Simulation summary

## 2H-TaSe2 (0001) (space group P63/mmc), slab: large
RPBE results
ΔE_OOH* (RPBE): 4.68 eV

## Ni2InO4 (311) (space group Fd-3m)
RPBE results
ΔE_OOH* (RPBE): 3.22 eV

## Ni4In2RhRuO12 (0001) (space group R3), slab: large
RPBE results
ΔE_OOH* (RPBE): 4.04 eV

## CuAs2O6 (001) (space group C2/m), slab: large
RPBE results
remark: relaxed again to a volume 10% larger than its try's
ΔE_OOH* (RPBE): 4.05 eV

## Au2GaGe3As (space group Pmma), (001) surface
RPBE results
ΔE_OOH* (RPBE): 4.46 eV

## Pt3Ag2B (space group Cmcm), slab: large
RPBE results
remark: +2.90 eV on another face
ΔE_OOH* (RPBE): 3.80 eV